Calculated properties

non-crystalline In–Ga–Zn oxide with [In]:[Ga]:[Zn] = 5:1:6, In atom (bonded to 5 O; to 6 O without the defect; 2.65 Å from the defect) at an O vacancy (charge 0; the missing O was bonded to 1 In, 1 Ga and 2 Zn; nearest metals Ga at 1.4 Å, Zn at 1.6 Å, Zn at 1.7 Å, In at 2.7 Å and Zn at 3.3 Å); r2SCAN (remark: not checked against measurements; a learned potential made the glass; with the core hole its sign may differ); initial-state In 1s core-level shift (CLS) from the mean In binding energy in the defect-free film: -0.01 eV; In 1s binding energy shift without final-state effects, relative to the same atom in the absence of the defect: 0.06 eV
non-crystalline In–Ga–Zn oxide with [In]:[Ga]:[Zn] = 1:4:1, In atom (bonded to 5 O; to 6 O without the defect; 2.52 Å from the defect) at an O vacancy holding one H (charge +1; as H on metal; the missing O was bonded to 1 In and 2 Ga; nearest metals Ga at 2.1 Å, In at 2.5 Å, Ga at 2.6 Å, Ga at 3.2 Å and Ga at 3.4 Å); r2SCAN (remark: not checked against measurements; a learned potential made the glass; without the cell's charged background, about 0.2 eV higher per unit of positive charge; with the core hole its sign may differ); initial-state In 1s core-level shift (CLS) from the mean In binding energy in the defect-free film: 0.21 eV; In 1s binding energy shift without final-state effects, relative to the same atom in the absence of the defect: 0.24 eV
amorphous-phase In2O3, In atom (bonded to 5 O; 3.91 Å from the defect) at interstitial H (charge -1; as H on metal; nearest metals In at 1.9 Å, In at 2.7 Å, In at 2.9 Å, In at 3.1 Å and In at 3.2 Å); r2SCAN (remark: not checked against measurements; a learned potential made the glass; usually not the lowest form at this charge; without the cell's charged background, about 0.2 eV higher per unit of positive charge; with the core hole its sign may differ); initial-state In 1s core-level shift (CLS) from the mean In binding energy in the defect-free film: -0.09 eV; In 1s binding energy shift without final-state effects, relative to the same atom in the absence of the defect: 0.08 eV
amorphous In-Zn oxide (In:Zn = 5:1), In atom (bonded to 5 O; 2.88 Å from the defect) at an O vacancy holding two H (charge 0; as two H on metals; the missing O was bonded to 3 In; nearest metals In at 1.8 Å, In at 2.3 Å, In at 2.4 Å, In at 3.1 Å and In at 3.3 Å); r2SCAN (remark: not checked against measurements; a learned potential made the glass; with the core hole its sign may differ); initial-state In 1s core-level shift (CLS) from the mean In binding energy in the defect-free film: 0.24 eV; In 1s binding energy shift without final-state effects, relative to the same atom in the absence of the defect: 0.20 eV
amorphous In-Zn oxide (In:Zn = 2:1), In atom (bonded to 5 O; 2.90 Å from the defect) at interstitial H (charge -1; as a hydroxyl; nearest metals Zn at 2.5 Å, In at 2.6 Å, In at 2.6 Å, Zn at 2.7 Å and In at 2.9 Å); r2SCAN (remark: not checked against measurements; a learned potential made the glass; it may ionize in a larger cell; metals trap two of the electrons, and in HSE06 such forms are almost never as stable as charge +1; includes a lasting rearrangement of the glass; without the cell's charged background, about 0.2 eV higher per unit of positive charge; with the core hole its sign may differ); initial-state In 1s core-level shift (CLS) from the mean In binding energy in the defect-free film: 0.23 eV; In 1s binding energy shift without final-state effects, relative to the same atom in the absence of the defect: 0.21 eV
amorphous In-Ga-Zn oxide (In:Ga:Zn = 3:1:2), In atom (bonded to 5 O and 1 H; to 6 O without the defect; 2.04 Å from the defect) at an O vacancy holding one H (charge +1; as H on metal; the missing O was bonded to 1 In and 2 Zn; nearest metals Zn at 1.9 Å, Zn at 2.0 Å, In at 2.1 Å, In at 3.3 Å and Ga at 3.4 Å); r2SCAN (remark: not checked against measurements; a learned potential made the glass; without the cell's charged background, about 0.2 eV higher per unit of positive charge; with the core hole its sign may differ); initial-state In 1s core-level shift (CLS) from the mean In binding energy in the defect-free film: 0.68 eV; In 1s binding energy shift without final-state effects, relative to the same atom in the absence of the defect: 0.76 eV
non-crystalline In–Ga–Zn oxide with [In]:[Ga]:[Zn] = 3:2:1, In atom (bonded to 6 O; 3.68 Å from the defect) at an O vacancy holding two H (charge 0; as two H on metals; the missing O was bonded to 3 In and 1 Ga; nearest metals In at 2.1 Å, Ga at 2.2 Å, In at 2.4 Å, In at 2.4 Å and Ga at 3.7 Å); r2SCAN (remark: not checked against measurements; a learned potential made the glass; with the core hole its sign may differ); initial-state In 1s core-level shift (CLS) from the mean In binding energy in the defect-free film: -0.21 eV; In 1s binding energy shift without final-state effects, relative to the same atom in the absence of the defect: -0.02 eV
non-crystalline In–Ga–Zn oxide with [In]:[Ga]:[Zn] = 4:1:1, In atom (bonded to 6 O; 2.35 Å from the defect) at interstitial H (charge +1; as a hydroxyl; nearest metals In at 2.4 Å, In at 2.6 Å, In at 2.7 Å, Ga at 2.8 Å and Ga at 2.8 Å); r2SCAN (remark: not checked against measurements; a learned potential made the glass; includes a lasting rearrangement of the glass; without the cell's charged background, about 0.2 eV higher per unit of positive charge; with the core hole its sign may differ); initial-state In 1s core-level shift (CLS) from the mean In binding energy in the defect-free film: 0.33 eV; In 1s binding energy shift without final-state effects, relative to the same atom in the absence of the defect: 0.31 eV
amorphous In-Zn oxide (In:Zn = 1:1), In atom (bonded to 6 O; 3.76 Å from the defect) at an O vacancy (charge +2; the missing O was bonded to 2 In and 2 Zn; nearest metals Zn at 2.4 Å, In at 2.5 Å, Zn at 2.7 Å, In at 2.8 Å and Zn at 2.9 Å); r2SCAN (remark: not checked against measurements; a learned potential made the glass; without the cell's charged background, about 0.2 eV higher per unit of positive charge; with the core hole its sign may differ); initial-state In 1s core-level shift (CLS) from the mean In binding energy in the defect-free film: -0.03 eV; In 1s binding energy shift without final-state effects, relative to the same atom in the absence of the defect: 0.20 eV
amorphous In-Ga-Zn oxide (In:Ga:Zn = 2:3:1), In atom (neighbours O at 2.08, 2.09, 2.11, 2.16 and 2.29 Å; nearest metal Ga at 3.00 Å; 2.31 Å from the defect) at an O vacancy (charge +2; the missing O was bonded to 2 In and 2 Ga; nearest metals Ga at 2.1 Å, In at 2.3 Å, Ga at 2.4 Å, In at 2.7 Å and Ga at 3.3 Å); r2SCAN (remark: not checked against measurements; a learned potential made the glass; without the cell's charged background, about 0.2 eV higher per unit of positive charge; with the core hole its sign may differ); initial-state In 1s core-level shift (CLS) from the mean In binding energy in the defect-free film: 0.44 eV; In 1s binding energy shift without final-state effects, relative to the same atom in the absence of the defect: 0.68 eV
amorphous-phase InGaZnO4, In atom (bonded to 5 O; to 6 O without the defect; 2.81 Å from the defect) at an O vacancy with one H 2.6 Å away (charge -1; as H on metal; the missing O was bonded to 1 In, 1 Ga and 1 Zn; the metals nearest to the vacant site are In at 1.5 Å, Ga at 1.6 Å, Ga at 2.6 Å, Ga at 3.5 Å and Ga at 3.6 Å); r2SCAN (remark: not checked against measurements; a learned potential made the glass; the structure isn't a minimum in HSE06; metals trap two of the electrons, and in HSE06 such forms are almost never as stable as charge +1; without the cell's charged background, about 0.2 eV higher per unit of positive charge; with the core hole its sign may differ); initial-state In 1s core-level shift (CLS) from the mean In binding energy in the defect-free film: 0.36 eV; In 1s binding energy shift without final-state effects, relative to the same atom in the absence of the defect: 0.32 eV
amorphous In-Ga mixed oxide with a molar In-to-Ga ratio of 1:1, In atom (neighbours O at 2.07, 2.13, 2.14, 2.18, 2.22 and 2.45 Å; nearest metal Ga at 2.99 Å), defect-free, quenched sample 7; r2SCAN (remark: not checked against measurements; a learned potential made the glass); initial-state In 1s core-level shift (CLS) from the mean In binding energy in the defect-free film: -0.18 eV
amorphous In-Ga oxide (In:Ga = 1:2), In atom (bonded to 5 O; 3.19 Å from the defect) at an O vacancy holding one H (charge +1; as H on metal; the missing O was bonded to 1 In and 2 Ga; nearest metals Ga at 1.7 Å, In at 2.2 Å, Ga at 2.4 Å, In at 3.2 Å and Ga at 3.6 Å); r2SCAN (remark: not checked against measurements; a learned potential made the glass; without the cell's charged background, about 0.2 eV higher per unit of positive charge; with the core hole its sign may differ); initial-state In 1s core-level shift (CLS) from the mean In binding energy in the defect-free film: 0.60 eV; In 1s binding energy shift without final-state effects, relative to the same atom in the absence of the defect: 0.07 eV
non-crystalline In–Ga–Zn oxide with [In]:[Ga]:[Zn] = 3:1:1, In atom (bonded to 5 O and 1 H; to 6 O without the defect; 2.29 Å from the defect) at interstitial H (charge -1; as H on metal; nearest metals In at 1.8 Å, In at 2.3 Å, In at 2.7 Å, In at 3.0 Å and Ga at 3.2 Å); r2SCAN (remark: not checked against measurements; a learned potential made the glass; usually not the lowest form at this charge; without the cell's charged background, about 0.2 eV higher per unit of positive charge; with the core hole its sign may differ); initial-state In 1s core-level shift (CLS) from the mean In binding energy in the defect-free film: 0.29 eV; In 1s binding energy shift without final-state effects, relative to the same atom in the absence of the defect: -0.10 eV
amorphous In-Zn oxide (In:Zn = 1:3), In atom (bonded to 6 O; 3.79 Å from the defect) at interstitial H (charge -1; as a hydroxyl; nearest metals In at 2.6 Å, Zn at 2.7 Å, In at 2.7 Å, Zn at 2.9 Å and Zn at 2.9 Å); r2SCAN (remark: not checked against measurements; a learned potential made the glass; it may ionize in a larger cell; metals trap two of the electrons, and in HSE06 such forms are almost never as stable as charge +1; includes a lasting rearrangement of the glass; without the cell's charged background, about 0.2 eV higher per unit of positive charge; with the core hole its sign may differ); initial-state In 1s core-level shift (CLS) from the mean In binding energy in the defect-free film: -0.08 eV; In 1s binding energy shift without final-state effects, relative to the same atom in the absence of the defect: -0.05 eV
amorphous In-Ga-Zn oxide (In:Ga:Zn = 10:1:1), In atom (bonded to 5 O; to 6 O without the defect; 2.58 Å from the defect) at interstitial H (charge +1; as a hydroxyl; nearest metals Ga at 2.4 Å, In at 2.6 Å, In at 2.8 Å, In at 2.9 Å and Zn at 3.2 Å); r2SCAN (remark: not checked against measurements; a learned potential made the glass; includes a lasting rearrangement of the glass; without the cell's charged background, about 0.2 eV higher per unit of positive charge; with the core hole its sign may differ); initial-state In 1s core-level shift (CLS) from the mean In binding energy in the defect-free film: -0.46 eV; In 1s binding energy shift without final-state effects, relative to the same atom in the absence of the defect: -0.21 eV